| Formula | Symmetry | Case | measured | Functional | Remark | Result |
|---|---|---|---|---|---|---|
| Ti₂C | Fd-3m, no. 227 | B replacing C, 12.5% B | - | DFT (PBE) | - | lattice parameter a 8.665 Å; mean distance between the dopant and its 6 nearest neighbours 2.163 Å; volume change per atom 1.015 % |
| NbMoSe₂S₂ | P3m1, no. 156 | - | - | PBE+D3(BJ) | - | lattice parameter a 3.286 Å; c-axis lattice parameter 12.30 Å |
| MoN | P6₃/mmc, no. 194 | O replacing N, 25% O | - | DFT (PBE) | - | lattice parameter a 2.844 Å; c-axis lattice parameter 11.74 Å; mean distance between the dopant and its 6 nearest neighbours 2.305 Å; volume change per atom 1.733 % |
| InGaAsSb | P3m1, no. 156 | - | - | DFT (PBE) | - | lattice parameter a 4.372 Å; c-axis lattice parameter 7.205 Å |
| WN | P6₃mc, no. 186 | - | - | DFT (PBE) | - | lattice parameter a 2.916 Å; c-axis lattice parameter 6.445 Å |
| Hf₂ZrN₂ | R-3m, no. 166 | Ti replacing Zr, 14.3% Ti | - | DFT (PBE) | - | lattice parameter a 3.230 Å; c-axis lattice parameter 23.31 Å; mean distance between the dopant and its 6 nearest neighbours 2.250 Å; volume change per atom -0.968 % |
| ordered Ta₀.₅Nb₀.₅C | P4/mmm, no. 123 | - | - | DFT (PBEsol) | - | lattice parameter a 3.142 Å; c-axis lattice parameter 4.442 Å; D_calc 11.28 g/cm³; avg. NN distance r_NN 2.221 Å; minimum nearest-neighbour distance 2.221 Å |
| InGaPAs | Cm, no. 8 | Si replacing In (next to 1 As and 3 P), 1 in 9 | - | DFT (PBE) | - | lattice parameter a 13.62 Å; b lattice parameter 4.125 Å; c-axis lattice parameter 11.68 Å; mean distance between the dopant and its 4 nearest neighbours 2.342 Å; volume change per atom -0.891 % |
| CuO | P4₂/mmc, no. 131 | - | CuO (monoclinic, C2/c): density = 6.45 g/cm³ (293 K) | DFT (PBE) | - | lattice parameter a 2.946 Å; c-axis lattice parameter 5.159 Å; D_calc 5.900 g/cm³; avg. NN distance r_NN 1.958 Å; minimum nearest-neighbour distance 1.958 Å |
| ordered In₀.₅Ga₀.₅As | P-4m2, no. 115 | - | - | DFT (PBEsol) | - | lattice parameter a 4.149 Å; c-axis lattice parameter 17.68 Å |
| Al₂InGa₉N₁₂ | Cm, no. 8 | - | - | DFT (PBEsol) | - | lattice parameter a 11.78 Å; b lattice parameter 9.599 Å; c-axis lattice parameter 5.533 Å |
| face-centered cubic Co | - | vanadium substitutional, 1 in 27 | - | DFT (PBE) | doubtful | lattice parameter a 3.527 Å; mean distance between the dopant and its 12 nearest neighbours 2.509 Å; volume change per atom 0.487 % |